DFT results

formula & system & method & remark & f$_{res}$,min from the phonon scattering phase shifts, sharp or broad resonance [THz] \\
\hline
zinc-blende GeSi & B replacing Si (BSi), ordered cell, defect charge -1 & HSE06 (partly with r²SCAN force constants) + T-matrix & not checked against measurements; the real, disordered material conducts heat much less well & 4.8 \\
α-Al$_{2}$O$_{3}$ & In replacing Al (InAl), charge state -2, In relaxed off-center & HSE06 (partly with r²SCAN force constants) + T-matrix & not checked against measurements; the defect's scattering is probably a little low; a charged defect's resonance can depend on the cell's size & 3.2 \\